Task: estimate the r²SCAN+rVV10 with HSE06 band edges result for Pm-3m LaPb3(110) on Fd-3m Ge(110), fit 2 (remark: this method failed a lab check: a barrier's change between two metals on one substrate).
Answer: electron barrier 0.734 eV and hole barrier -0.0633 eV

Task: estimate the r²SCAN+rVV10 with HSE06 band edges result for cubic barium fluoride (110) deposited on orthorhombic germanium difluoride (011).
Answer: valence offset (film less substrate) -2.43 eV and conduction offset (film less substrate) 1.27 eV